Calculated properties

Formula, Symmetry, System, Functional, Remark, Result
ordered ZnS0.5Se0.5, Pmn2_1, -, r²SCAN, without LO-TO splitting, top zone-centre optical mode 319 cm⁻¹
Al2 Mg3 N4, C2/c, ε_biax = +2% in the (100) plane, PBE, -, hole conductivity effective mass (directional harmonic mean) 0.694 mₑ; total energy per atom referenced to zero strain 6.111 meV atom⁻¹; avg. in-plane stress (+ = tension) 4.349 GPa